DFT-HSE06 gives La_Sr in Ba5Sr4Ca4 [P-1] (1 in 8) a density of electronic states g(E) within roughly 0.4 eV on either side of the Fermi level of 1.168 states/eV per atom.
N12-SX gives Sc3ZrSb2 [P-4m2] a density of electronic states g(E) within roughly 0.4 eV on either side of the Fermi level of 0.570 states/eV per atom.
DFT-HSE06 gives La_Y⁰ in LaYAsSb [R3m] (28-atom cell) a density of electronic states g(E) within roughly 0.4 eV on either side of the Fermi level of 0.093 states/eV per atom.
DFT-HSE06 gives Cd_Ag in Ba2AgZn3 [Fmmm] (1 in 4) a density of electronic states g(E) within roughly 0.4 eV on either side of the Fermi level of 0.621 states/eV per atom.
DFT-PBEsol gives Ru2IrCo2 [R3m] a density of electronic states g(E) within roughly 0.4 eV on either side of the Fermi level of 1.333 states/eV per atom, a spin polarization near the Fermi level of -6.26 % and a largest local magnetic moment (spin contribution) of 1.179 μ_B.
DFT (LDA) gives v_Al⁰ (site 4 of 5) in ZnGa3Al12 [P4/mmm] (32-atom cell) a density of electronic states g(E) within roughly 0.4 eV on either side of the Fermi level of 0.401 states/eV per atom.
DFT (LDA) predicts that O_i⁰ in La3InO3 [C2/m] (28-atom cell) (remark: doubtful: the cell may not be fully relaxed) has a density of electronic states g(E) within roughly 0.4 eV on either side of the Fermi level of 0.365 states/eV per atom.
SOGGA gives Li_Ga in Sc2ZnGa [P4/mmm] (1 in 8) a density of electronic states g(E) within roughly 0.4 eV on either side of the Fermi level of 0.712 states/eV per atom.
MS-B86bl predicts that In_Sb in SbTe5 [P2/m] (1 in 4) has a density of electronic states g(E) within roughly 0.4 eV on either side of the Fermi level of 0.424 states/eV per atom.
DFT-HSE06 gives Pd_Pt in Ir3Pt [P4/mmm] (1 in 8) a density of electronic states g(E) within roughly 0.4 eV on either side of the Fermi level of 0.833 states/eV per atom.
OFR2 gives Hf2S [P63/mmc] a density of electronic states g(E) within roughly 0.4 eV on either side of the Fermi level of 0.483 states/eV per atom.
DFT-HSE06 gives v_Au⁰ in TiNi4Au [F-43m] (24-atom cell) a density of electronic states g(E) within roughly 0.4 eV on either side of the Fermi level of 0.490 states/eV per atom.
DFT-r2SCAN predicts that Cu_Ag in SrMg9Ag2 [P6/mmm] (1 in 12) has a density of electronic states g(E) within roughly 0.4 eV on either side of the Fermi level of 0.390 states/eV per atom.
r²SCAN+rVV10 gives Al_V⁰ in VMnAl2 [P4/mmm] (32-atom cell) (remark: doubtful) a density of electronic states g(E) within roughly 0.4 eV on either side of the Fermi level of 0.492 states/eV per atom, a spin polarization near the Fermi level of -22.66 %, a total spin moment per cell of 24.44 μ_B and a largest local magnetic moment (spin contribution) of 3.094 μ_B.
HSE06+D3(BJ) gives v_Pt⁰ (site 1 of 2) in ZrTa2Pt2Se10 [P3m1] (45-atom cell) a density of electronic states g(E) within roughly 0.4 eV on either side of the Fermi level of 0.264 states/eV per atom.
DFT (LDA) predicts that Zr_Hf⁰ in HfZrGe2As2 [P4mm] (24-atom cell) has a density of electronic states g(E) within roughly 0.4 eV on either side of the Fermi level of 0.343 states/eV per atom.
vdW-DF predicts that Sr substituting for La in La3HfBi5 [P63/mcm] (1 in 12) has a density of electronic states g(E) within roughly 0.4 eV on either side of the Fermi level of 0.355 states/eV per atom.
r²SCAN+D3(BJ)-ATM+SOC gives Hf6Ta4Ga5Ge [Amm2] (far pair) a density of electronic states g(E) within roughly 0.4 eV on either side of the Fermi level of 0.415 states/eV per atom.
BEEF-vdW predicts that Sn_Ge (site 1 of 2) in Si4CGe3 [P-4m2] (1 in 12) has a density of electronic states g(E) within roughly 0.4 eV on either side of the Fermi level of 0.100 states/eV per atom.
r²SCAN-L gives Ti2Te [I4/mmm] a density of electronic states g(E) within roughly 0.4 eV on either side of the Fermi level of 0.885 states/eV per atom.
DFT-r2SCAN predicts that Si_C (next to 3 Hf, 1 Nb and 2 Ta) in Hf3Ta4NbC8 [P2/m] (1 in 16) has a density of electronic states g(E) within roughly 0.4 eV on either side of the Fermi level of 0.268 states/eV per atom.
OFR2 predicts that Te_S (site 1 of 2) in Sc4S3 [Cmmm] (1 in 12) has a density of electronic states g(E) within roughly 0.4 eV on either side of the Fermi level of 0.586 states/eV per atom.
DFT-HSE06 predicts that SrMgLaIn [F-43m] has a density of electronic states g(E) within roughly 0.4 eV on either side of the Fermi level of 0.524 states/eV per atom.
DFT-r2SCAN gives Ti_Sc in ScZr3Co8 [R3m] (1 in 4) a density of electronic states g(E) within roughly 0.4 eV on either side of the Fermi level of 1.214 states/eV per atom.
r²SCAN+D3(BJ)+SOC predicts that a neutral Si vacancy (site 2 of 5) in Ge4Si5C3 [P3m1] (48-atom cell) has a density of electronic states g(E) within roughly 0.4 eV on either side of the Fermi level of 0.163 states/eV per atom.
HISS predicts that Ce5Fe2B6 [R-3m] has a density of electronic states g(E) within roughly 0.4 eV on either side of the Fermi level of 0.477 states/eV per atom.
AM05 gives a neutral Sb-on-Rh antisite in VRhSb [F-43m] (24-atom cell) a density of electronic states g(E) within roughly 0.4 eV on either side of the Fermi level of 1.041 states/eV per atom, a spin polarization near the Fermi level of 66.00 %, a total spin moment per cell of 12.79 μ_B and a largest local magnetic moment (spin contribution) of 1.678 μ_B.
DFT-HSE06 gives Zr2Ir2NiCuAl2 [P-4m2] a density of electronic states g(E) within roughly 0.4 eV on either side of the Fermi level of 0.504 states/eV per atom, a Voigt–Reuss–Hill shear modulus of 35.68 GPa, a Young's modulus (Voigt–Reuss–Hill average) of 100.6 GPa, a c11 of 229.9 GPa, a c12 of 156.9 GPa and a c13 of 170.8 GPa.
DFT-PBEsol predicts that Sc_Y (site 2 of 2) in Y3Pd12In [P4/mmm] (1 in 6) has a density of electronic states g(E) within roughly 0.4 eV on either side of the Fermi level of 0.657 states/eV per atom.
GFN1-xTB (tight binding) predicts that Sn_Ti in corundum-type Ti2O3 [R-3c] (1 in 16) has a density of electronic states g(E) within roughly 0.4 eV on either side of the Fermi level of 1.477 states/eV per atom.
DFT-HSE06 predicts that Ti8Ta2Al4C5Cl [Pm] (close pair) has a density of electronic states g(E) within roughly 0.4 eV on either side of the Fermi level of 0.294 states/eV per atom.
DFT (LDA) predicts that Al_Ti⁰ in TiRhCuAl [F-43m] (32-atom cell) has a density of electronic states g(E) within roughly 0.4 eV on either side of the Fermi level of 0.652 states/eV per atom.